First-principles data

WC run on ordered Ta0.5Nb0.5C in P-6m2, at 3 GPa (remark: doubtful) finished: DOS(EF) = 0.395 states/eV per atom, mean carrier speed at the Fermi energy = 4.454 10⁵ m/s
DFT-r2SCAN run on ordered In0.5Ga0.5P in Pmn2_1 finished: static k value = 12.2
PW91 run on CuPt-ordered InP0.5As0.5, -1.5% equibiaxial strain in (0001) (remark: without LO-TO splitting) finished: maximum zone-center phonon frequency (no LO-TO splitting) = 297 1/cm
PET-OMAD-S (machine-learned potential) run on Sn2GeSe3 in P-3m1, -1.5% equibiaxial strain in (10-10) finished: cell volume per atom = 24.3 Å³/atom
DFT-PBE run on chalcopyrite-type zinc germanium phosphide, biaxially strained by -3% in the (001) plane, cell otherwise fixed finished: harmonic average of the effective mass of holes over crystal directions = 0.201 m₀, ΔE vs. the undeformed cell = 21.90 meV per atom, average in-plane stress (tensile positive) = -5.949 GPa; vs experiment: unstrained ZnGeP2 (I-42d): hole mass 0.5 m_e (260 to 430 K, transport)
DFT-PBEsol run on PbCo4Fe2Si in R-3m, +1% equibiaxial strain in (0001) finished: total magnetic moment per atom = 1.20 μB/atom
DFT (LDA) run on Pb3CGe2 in P3m1 (remark: doubtful: it includes the strain energy of another functional's geometry) finished: heat of formation = 0.86 eV per atom
WC run on Mn2Zn2SeTe3 in P3m1 finished: heat of formation = -0.13 eV per atom
DFT-r2SCAN run on V4TiSi3 in I4/mcm, -2.4% equibiaxial strain in (001) (remark: doubtful: the average over energy may be far from the value at the Fermi level itself, and can even change the other way) finished: density of states within about 0.4 eV of the Fermi energy = 0.795 states/eV per atom
DFT-PBEsol run on Ga5In2P2Sb5 in Cm finished: heat of formation = -0.12 eV per atom
SCAN run on NiZnO2 in Cm (remark: not the ground state) finished: total magnetic moment per atom = 0.00 μB/atom
GFN1-xTB (tight binding) run on MoW6 in Fmmm, -2% equibiaxial strain in (010) finished: cell volume per atom = 16.9 Å³/atom